Calculated properties

| Crystal | Space group | Functional | Bulk elastic modulus [GPa] |
|---|---|---|---|
| Cr3O16Sb5 | Cc | r2SCAN+U | 181 |